Si(100)-(2×1) slab fully Br-capped at the dimers, one Br per dimer atom, etch step (*Si)2SiBr2 + Br(g) → (*Si)SiBr3 + *Si• (Br• breaking the Si-Si back bond; once the site has reacted with 1 Br2), 1.18 nm² cell by r2SCAN+rVV10 (remark: includes the strain of a crowded layer; one ligand starts as a bridge to another atom; other bonds change too) → length of the new Si-Br bond in the product 2.23 Å